First-principles data

| formula | space group | system | theory | remark | ΔE_sub [eV] |
|---|---|---|---|---|---|
| tetragonal LiCu2SbSe4 | I-42m, no. 121 | Pb incorporated on the Sb sublattice, on 1 of 4 sublattice sites | r2SCAN+SOC | doubtful: it includes the strain energy of another functional's geometry | -0.02 |